DFT results

- amorphous multicomponent oxide with In, Ga and Zn cations in a mole ratio of 3:1:2, H atom (neighbours Zn at 1.65 Å (which has 3 O), Zn at 1.72 Å (3 O); nearest O at 2.82 and 2.86 Å) at an O vacancy holding one H (charge +1; as H on metal; the missing O was bonded to 1 In, 1 Ga and 2 Zn; nearest metals Zn at 2.0 Å, Zn at 2.0 Å, In at 2.5 Å, Ga at 2.9 Å and Ga at 3.2 Å): HSE06 on r²SCAN geometries (remark: such values missed their lab check, which had only other elements; a learned potential made the glass) quadrupole coupling C_Q of ²H 0.048 MHz, field-gradient asymmetry η 0.81
- [In(SO3)(H2O)5]+ (solvent: water), pentagonal bipyramidal, singlet, ligand bound by 2 O; ligand, in any protonation state: sulfite: B3LYP-D4/C-PCM with no outer waters highest harmonic wavenumber 3813 cm-1
- vitreous SiO2, one Xe atom, at one supercell's bottleneck, ringed by 9 Si and 9 O atoms and centred 2.59 Å from the nearest atom of the empty host, with a closest Xe–O contact of 2.93 Å: r²SCAN+rVV10 (remark: not checked against measurements; a learned potential made the glass) barrier to permeation (highest point of the easiest path through the glass, relative to the free gas) 0.70 eV, barrier to diffusion (highest point of the easiest path through the glass, relative to the lowest site) 1.08 eV, zero-point correction to the barrier to permeation 0.01 eV
- Ga-doped monoclinic Hf0.5Zr0.5O2 (P21/c) with Ga on 18.8% of cation sites and charge-compensating vacancies on 4.69% of O sites, σ = 0, single SQS configuration, Hf13Zr13Ga6O61: HSE06 (remark: not checked against measurements) calculated band gap (counting any defect levels) 5.45 eV
- isolated neutral O–Xe diatomic system, lowest-energy state found, separate α and β spatial orbitals: scalar-relativistic r²SCAN expectation value of S² (0.2 Å apart) 2.00, expectation value of S² (0.25 Å apart) 2.00, expectation value of S² (0.3 Å apart) 0.00, expectation value of S² (0.35 Å apart) 0.00, expectation value of S² (0.4 Å apart) 0.00, expectation value of S² (0.45 Å apart) 0.00
- one copper atom on free-standing monolayer 1H-WSe2 with oxygen in place of one selenium of the upper face, saddle-point geometry for through-sheet diffusion: r²SCAN+rVV10 deformation energy of the sheet 5.32 eV
- amorphous In-Ga oxide (In:Ga = 2:1), O atom (bonded to 3 In and 1 Ga; 3.07 Å from the defect) at an O vacancy (charge 0; the missing O was bonded to 1 In and 2 Ga; nearest metals Ga at 2.0 Å, In at 2.1 Å, Ga at 2.3 Å, In at 2.4 Å and In at 3.2 Å): r2SCAN (remark: such values missed their lab check; a learned potential made the glass) quadrupole coupling C_Q of ¹⁷O 2.28 MHz, field-gradient asymmetry η 0.82
- clean Ge-terminated Si(001)-(2×1) (three Ge layers), reaction PH3(g) → PH2* + H* (dissociative adsorption) at the two atoms of one dimer (bare Ge and bare Ge), 2.36 nm² slab cell: r²SCAN+rVV10 (remark: not checked against measurements) adsorption energy before reaction (negative if bound) -1.06 eV, reaction energy (from the separated reactants to the product) -1.54 eV
- the third intermediate in the aqueous cleavage of the Si-N bond of Si(NH2)3-NHSiH3 (a cluster model of silicon nitride) by water (helped by acetic acid), 3 further explicit waters, etchant at 1 mol/L, associative path; at this point: adduct: B3LYP-D4/C-PCM Si-N distance (bond to the leaving group) 1.989 Å, Si-O distance (new bond) 1.669 Å, angle between the new bond and the bond to the leaving group 86 degrees
- β-Si3N4, N-on-Si antisite, charge -2, C1 symmetry, local vibrational mode: the only one found about its light atoms, mainly a stretch of N-N, in a phonon gap: RPBE at r²SCAN's lattice (remark: its lab check passed, but had no case like this; the defect has a further local mode, which wasn't calculated) harmonic wavenumber 801 cm-1
- low-density a-InGaZnO4 model with ρ = 5.24 g·cm⁻³, In atom (bonded to 5 O and 1 H; to 5 O without the defect; 2.12 Å from the defect) at interstitial H (charge -1; as H on metal; nearest metals In at 1.9 Å, In at 2.1 Å, Ga at 3.1 Å, Zn at 3.3 Å and Zn at 3.5 Å): r2SCAN (remark: such values missed their lab check, which had only other elements; a learned potential made the glass; usually not the lowest form at this charge) quadrupole coupling C_Q of ¹¹⁵In -119 MHz, field-gradient asymmetry η 0.88
- the gas-phase dissociative ionization e⁻ + MgS → Mg⁺ + S + 2 e⁻: r²SCAN-D4//ωB97X-D3(BJ) (remark: not checked against measurements) thermochemical threshold energy at 0 K 9.70 eV
- gaseous SbFCl2⁻, doublet, anion of: dichlorofluoroantimony: ωB97X-D3(BJ) harmonic wavenumber (mode 1 of 6 in ascending order) 44 cm-1, harmonic wavenumber (mode 2 of 6 in ascending order) 85 cm-1, harmonic wavenumber (mode 3 of 6 in ascending order) 198 cm-1, harmonic wavenumber (mode 4 of 6 in ascending order) 226 cm-1, harmonic wavenumber (mode 5 of 6 in ascending order) 246 cm-1, harmonic wavenumber (mode 6 of 6 in ascending order) 586 cm-1
- ZrO2 [P42/nmc], interstitial Ru: DD-RSH-CAM (remark: this charge state isn't settled) distance from the Ru atom to its nearest neighbour, O (charge +6) 1.88 Å, distance from the Ru atom to its nearest neighbour, O (charge +3) 1.98 Å, distance from the Ru atom to its nearest neighbour, O (charge +2) 2.03 Å, distance from the Ru atom to its nearest neighbour, O (charge +1) 2.02 Å, distance from the Ru atom to its nearest neighbour, O (charge 0) 2.02 Å
- wurtzite GaN [P63mc, No. 186], N-on-Ga antisite, charge 0, C3v symmetry, local vibrational mode: the highest of 4 found about its light atoms: RPBE at r²SCAN's lattice (remark: the structure may be metastable in r2SCAN; further local modes may be missing; may depend on the cell's size and k-points; may lie within the host's longitudinal optical band) harmonic wavenumber 745 cm-1
- 180° domain boundary on (10-10) in wurtzite Al0.741Mg0.130Zr0.130N, IDB* zigzag wall, one random alloy configuration, 216-site supercell: PBEsol on r²SCAN+rVV10 geometries (remark: not checked against measurements) wall energy 160 mJ/m², mean barrier for the wall to move one step, held flat 307 mJ/m²
- wz-AlN with a cation-site Lu concentration of 8.33%, (0001) thin film, -1% epitaxial strain, one Al44Lu4N48 SQS supercell, lowest unconstrained path found for ferroelectric switching of 48 f.u.: HSE06 on r²SCAN+rVV10 geometries calculated band gap (at the transition state) 4.80 eV
- gas-phase reaction Mo(CH2CHCH2)4 → Mo(CH2CHCH2)2(CH2CHCH) + CH3CHCH2: rev-vdW-DF2//PBE0-D3(BJ) (remark: the same calculation in ωB97M-V missed its lab check on main-group barriers) activation enthalpy at 298 K (one step) 214.8 kJ/mol
- non-crystalline HfO2 with 6.7 surface OH groups per square nanometer, reaction O-H* + Hf(MeCp)2Me(OMe) → O-Hf(MeCp)2Me* + MeOH (Hf(MeCp)2Me(OMe) = methoxo(methyl)bis(methylcyclopentadienyl)hafnium) at a full inhibitor layer of butanethiol (bound by BuSH + OH* → C4H9S* + H2O; 3.3 per nm²), less one molecule per cell,, A = 1.19 nm², P = 10 Pa: transition-state theory on r²SCAN+rVV10 (remark: not checked against measurements; one patch of a glass that a learned potential made; with estimated vibrations) log10 of the net rate per site in s⁻¹, ignoring competing reactions (150 °C) -0.6, log10 of the net rate per site in s⁻¹, ignoring competing reactions (250 °C) -0.6, log10 of the net rate per site in s⁻¹, ignoring competing reactions (350 °C) -0.9
- vacuum-separated Hf0.5Zr0.5O2 (001) slab containing 6 cation layers and constructed from the monoclinic structure (space group P21/c), cations ordered in alternating Hf and Zr planes, 3 H2O per surface, in-plane cell area 27 Å²: r²SCAN+rVV10 (remark: not checked against measurements; some molecules are loosely bound and turn easily; sensitive to the arrangement of H) mean cation Bader charge in cation layer 1 (counted from the face with the higher vacuum level) 2.68 e, mean cation Bader charge in cation layer 2 (counted from the face with the higher vacuum level) 2.66 e, mean cation Bader charge in cation layer 3 (counted from the face with the higher vacuum level) 2.66 e, mean cation Bader charge in cation layer 4 (counted from the face with the higher vacuum level) 2.66 e, mean cation Bader charge in cation layer 5 (counted from the face with the higher vacuum level) 2.66 e, mean cation Bader charge in cation layer 6 (counted from the face with the higher vacuum level) 2.66 e
- interfacial B in the Rh(111)/N-TiN(111) coincidence interface (N-terminated TiN), lowest-energy site, one solute atom per 1.00 nm², 16:13 surface unit cell match, twist angle 13.9°, TiN strain -0.4% and -0.4%: r2SCAN (remark: an idealized interface, with no sites tried inside the TiN) shortest B-Rh distance from the solute 2.03 Å, Bader charge of the B solute 0.33 e, Voronoi volume of the B solute 8.4 Å³
- aqueous-phase H2O2 oxidation of the SiF3-SiH3 cluster model of Si at its Si-Si bond, 1 M etchant, +3 explicit H2O, multi-step oxidation: LC-ωPBE-D3(BJ)/SMD//B3LYP-D4 (remark: this method missed its lab check) Gibbs energy of the reactant complex relative to the separated reactants (25 °C) 30.1 kJ/mol, Gibbs energy of the first transition state relative to the separated reactants (Si-O forms, 25 °C) 36.3 kJ/mol, Gibbs energy of the first intermediate relative to the separated reactants (adduct, 25 °C) 33.8 kJ/mol, Gibbs energy of the second intermediate relative to the separated reactants (adduct, 25 °C) 30.1 kJ/mol, Gibbs energy of the third transition state relative to the separated reactants (Si-O forms, Si-Si breaks, O-O breaks and H transfer, 25 °C) 80.8 kJ/mol, Gibbs energy of the product complex relative to the separated reactants (25 °C) -515.2 kJ/mol
- an O vacancy near the interface of amorphous HfO2 on amorphous InGaZn4O7, 2.7 Å into the amorphous InGaZn4O7 from interface 1, at a site bonded to 1 Ga + 3 Zn: TASK (remark: one site in one model; one charge is only metastable; the glass itself may hold the carrier; includes a wider rearrangement of the stack; not converged with the cell's size; a lower structure may be missing; the same calculation in HSE06 missed its lab check) transition level above valence band of amorphous InGaZn4O7 (+2/+1) 2.99 eV
- dissociative electron capture by gaseous C4H2 to give C2H⁻ and C2H, parent molecule: butadiyne: ωB97M-V//ωB97X-D3(BJ) (remark: not checked against measurements) thermochemical threshold energy at 0 K 4.07 eV